DFT results

| Crystal | Symmetry | Theory | Result |
|---|---|---|---|
| BaZnCrF₇ | P2₁/c, no. 14 | r2SCAN+U shifted to the HSE06 gap | n∞ 1.55; high-frequency dielectric constant ε∞ 2.41; real part of the complex refractive index at 589 nm 1.56; long-wavelength birefringence 0.012; Δn at 589 nm 0.013; Abbe number 78 |
| WMoTe₂Se₂ | P3m1, no. 156 | r2SCAN+rVV10 shifted to the HSE06 gap | n∞ 3.78; high-frequency dielectric constant ε∞ 14.3; real part of the complex refractive index at 589 nm 4.56; long-wavelength birefringence 0.787; Δn at 589 nm 1.135; direct absorption onset at α = 1 μm⁻¹ 1.49 eV |